Calculated properties

Ag₂GaO₃ [C2/m, #12] was studied in r²SCAN, where its volumetric mass density equals 7.26 g/cm³, its formation energy with respect to competing phases equals 50 meV/atom and its crystal binding energy relative to isolated atoms equals 3.80 eV per atom.
CsNb₃₀C₁₅O₆ [P3̄1m, #162] was studied in r²SCAN, where its volumetric mass density equals 7.00 g/cm³, its formation energy with respect to competing phases equals 15 meV/atom, its crystal binding energy relative to isolated atoms equals 7.24 eV per atom and its density of states at the Fermi level equals 0.31 per eV per atom.
Within r²SCAN, SrMg₂Al₂N₄ [P4/m, #83] is found to have a volumetric mass density of 3.69 g/cm³ and a crystal binding energy relative to isolated atoms of 4.78 eV per atom.
ZnTa₃S₆ [P2₁/m, #11] was studied in GGA-PBEsol, where its volumetric mass density equals 7.17 g/cm³, its formation energy with respect to competing phases equals 132 meV/atom and its density of states at the Fermi level equals 0.37 per eV per atom.
Within r²SCAN, Zr12PtC8Bi8 [R-3m] is found to have a volumetric mass density of 8.87 g/cm³, a formation energy with respect to competing phases of 62 meV/atom, a crystal binding energy relative to isolated atoms of 6.01 eV per atom and a density of states at the Fermi level of 0.30 per eV per atom.
Within r²SCAN+rVV10, HfSe2Cl2 [C2/m] is found to have a volumetric mass density of 5.54 g/cm³, a formation energy with respect to competing phases of 16 meV/atom and a crystal binding energy relative to isolated atoms of 4.48 eV per atom.
Ti₄Be₂C₅ [P3̄m1, #164] was studied in r²SCAN, where its volumetric mass density equals 4.41 g/cm³, its formation energy with respect to competing phases equals 4 meV/atom, its crystal binding energy relative to isolated atoms equals 6.64 eV per atom and its density of states at the Fermi level equals 0.11 per eV per atom.
ordered Mg₀.₇₅Zn₀.₂₅S [P4̄3m, #215] was studied in r²SCAN, where its volumetric mass density equals 2.53 g/cm³, its formation energy with respect to competing phases equals 35 meV/atom and its crystal binding energy relative to isolated atoms equals 3.77 eV per atom.
Tl₂TiO₃ [P2₁/m, #11] was studied in r²SCAN, where its volumetric mass density equals 6.97 g/cm³, its formation energy with respect to competing phases equals -45 meV/atom and its crystal binding energy relative to isolated atoms equals 4.96 eV per atom.
Within r²SCAN, PrCoSi [P4/nmm, #129] is found to have a volumetric mass density of 6.49 g/cm³, a formation energy with respect to competing phases of -64 meV/atom and a density of states at the Fermi level of 0.31 per eV per atom.
Within GGA-PBEsol, Mo₄RuOsSi₂ [P4mm, #99] is found to have a volumetric mass density of 10.66 g/cm³, a formation energy with respect to competing phases of 249 meV/atom and a density of states at the Fermi level of 0.64 per eV per atom.
zinc tin phosphide [P4̄m2, #115] was studied in r²SCAN+rVV10, where its volumetric mass density equals 4.57 g/cm³, its formation energy with respect to competing phases equals -29 meV/atom and its crystal binding energy relative to isolated atoms equals 3.32 eV per atom. As measured, ZnSnP2 (chalcopyrite, I-42d) has a density of 4.52 g/cm³ (298 K, X-ray).
Within r²SCAN, Ba₂La₅Cu₁₀Au₂ [R3̄m, #166] is found to have a volumetric mass density of 7.17 g/cm³, a crystal binding energy relative to isolated atoms of 3.95 eV per atom and a density of states at the Fermi level of 0.696 per eV per atom.
Within r²SCAN, nickel(III) oxide [R3̄c, #167] is found to have a volumetric mass density of 6.17 g/cm³, a formation energy with respect to competing phases of -11 meV/atom, a crystal binding energy relative to isolated atoms of 4.63 eV per atom and a density of states at the Fermi level of 0.32 per eV per atom. In experiments on Ni2O3 (phase not stated), the density is 4.83 g/cm³.
CuSc₂Ti₈N₈ [C2, #5] was studied in r²SCAN, where its volumetric mass density equals 5.18 g/cm³, its crystal binding energy relative to isolated atoms equals 6.22 eV per atom and its density of states at the Fermi level equals 0.439 per eV per atom.
Within r²SCAN, Lu4Hf2Ta4SiC8 [P2/m] is found to have a volumetric mass density of 11.79 g/cm³ and a formation energy with respect to competing phases of 79 meV/atom.